{"compound": "cesium lithium vanadium sulfide Cs2LiVS4", "space_group": "No. 70", "method": "r2SCAN and r2SCAN+rVV10", "highest polar longitudinal frequency [cm-1]": 519}